Calculated properties

YC2 on diamond(001) by DFT-r2SCAN → interface energy per unit area 3.07 J m-2
VNi2Ga in contact with InGaP2 (001) by DFT-r2SCAN → interface energy per unit area 0.00 J m-2
Ti2Ga in contact with SiGe (110) by DFT-r2SCAN → interface energy per unit area 0.46 J m-2
Pd3Sn in contact with Si (111) by DFT-r2SCAN → interface energy per unit area 0.00 J m-2
Zr3Si2 in contact with Ge (111) by DFT-r2SCAN → interface energy per unit area 0.14 J m-2
ScSi in contact with AlN (000-1) by DFT-r2SCAN → interface energy per unit area 1.92 J m-2
La in contact with GaP (100) by DFT-r2SCAN → interface energy per unit area -3.21 J m-2
BaSi in contact with Si (111), with Sr segregated at the interface by DFT-r2SCAN → interface energy per unit area 0.16 J m-2
ZrRu2 in contact with GaN (0001) by DFT-r2SCAN → interface energy per unit area 0.72 J m-2
AuIn2 in contact with c-BN (110) by DFT-r2SCAN → interface energy per unit area 3.50 J m-2
Zr2Pd on AlAs(110) by DFT-r2SCAN → interface energy per unit area 0.23 J m-2
ScNi in contact with AlGaN2 (0001) by DFT-r2SCAN → interface energy per unit area -0.58 J m-2